First-principles data

formula, symmetry, case, functional, remark, result
V2AlC, P63/mmc, "B trapped at a vacancy of V, B next to 3 C, including the vacancy's formation, B taken from B2H6 with release of H2, removed V referred to the pure element", r²SCAN, not checked against measurements, solution energy E_sol excluding zero-point energy 3.88 eV; heat of solution with zero-point correction 3.54 eV
IrSi, Pnma, interstitial Na, optB86b-vdW on r²SCAN geometries, not checked against measurements; it pushes an atom of Ir off its site, "dissolution energy of Na, referenced to bulk Na 3.01 eV"